Computed values

According to PBE, a neutral Cr-on-W antisite defect (Cr_W) (next to 1 C and 4 N) in W₂Cr₂CN [No. 99] (24-atom supercell) has a mean outward displacement of first-shell atoms from the defect site of -0.028 Å and a maximum host-atom displacement of 0.047 Å.
According to PBE, the neutral Al vacancy (V_Al) in zinc blende AlAs [No. 216] (32-atom supercell) has a mean outward displacement of first-shell atoms from the defect site of -0.099 Å and a maximum host-atom displacement of 0.099 Å.
According to PBEsol, a neutral Ta-on-Nb antisite (site 3 of 3) in TaNbN2 [P-6] (36-atom cell) has a mean outward displacement of first-shell atoms from the defect site of -0.008 Å and a maximum host-atom displacement of 0.008 Å.
According to PBEsol, the neutral Si vacancy (V_Si) in WSi₂ [No. 71] (biaxially strained by -0.5% in the (100) plane, cell of 27 atoms) has a mean outward displacement of first-shell atoms from the defect site of -0.015 Å and a maximum host-atom displacement of 0.132 Å.
According to PBE, a neutral Ge-on-C antisite defect (Ge_C) in Si₂CGe [No. 156] (36-atom supercell) has a mean outward displacement of first-shell atoms from the defect site of 0.337 Å and a maximum host-atom displacement of 0.348 Å.
According to PBEsol, a neutral Ga vacancy in LiAg2Ga [Fm-3m] (32-atom cell) has a mean outward displacement of first-shell atoms from the defect site of -0.076 Å and a maximum host-atom displacement of 0.076 Å.
According to PBEsol, the neutral Sb vacancy (V_Sb) in GaSb-I (32-atom supercell) has a mean outward displacement of first-shell atoms from the defect site of -0.352 Å and a maximum host-atom displacement of 0.352 Å.
At the PBEsol level, a neutral Co-on-Rh antisite defect (Co_Rh) in RhCoNiAl₃ [No. 71] (24-atom supercell) (remark: doubtful: the result may have an error that comes from the set-up or the analysis) shows a mean outward displacement of first-shell atoms from the defect site of -0.027 Å.
At the PBEsol level, the neutral Ge vacancy (V_Ge) in CaGaGe [No. 194] (36-atom supercell) shows a mean outward displacement of first-shell atoms from the defect site of -0.317 Å and a maximum host-atom displacement of 0.401 Å.
According to PBE, a neutral Sb-on-Ni antisite (site 2 of 2) in InSbNi2O6 [R3] (40-atom cell) (remark: not the ground state) has a mean outward displacement of first-shell atoms from the defect site of 0.093 Å and a maximum host-atom displacement of 0.238 Å.
At the r2SCAN level, the neutral Co vacancy (V_Co) in CoSb₃ [No. 204] (32-atom supercell) shows a mean outward displacement of first-shell atoms from the defect site of -0.017 Å and a maximum host-atom displacement of 0.060 Å.
According to PBEsol, a neutral Zr-on-Hf antisite defect (Zr_Hf) (site 1 of 2) in Hf₂Zr₂N₃ [No. 160] (28-atom supercell) has a mean outward displacement of first-shell atoms from the defect site of 0.018 Å and a maximum host-atom displacement of 0.019 Å.
According to PBE, a neutral As vacancy in Na2Re2AsP [P4mm] (under +3% of biaxial strain in the (001) plane, 24-atom cell) has a mean outward displacement of first-shell atoms from the defect site of -0.276 Å and a maximum host-atom displacement of 0.511 Å.
According to rev-vdW-DF2, the neutral Mo vacancy (V_Mo) in TiMoTe₄ [No. 187] (24-atom supercell) has a mean outward displacement of first-shell atoms from the defect site of -0.057 Å and a maximum host-atom displacement of 0.071 Å.
According to PBEsol, a neutral Si vacancy in Ge3Si3N8 [P-6] (28-atom cell) has a mean outward displacement of first-shell atoms from the defect site of 0.095 Å and a maximum host-atom displacement of 0.198 Å.
According to r2SCAN, a neutral B vacancy (next to 5 B and 1 C) in rhombohedral B4C [R-3m] (60-atom cell) has a mean outward displacement of first-shell atoms from the defect site of 0.075 Å and a maximum host-atom displacement of 0.248 Å.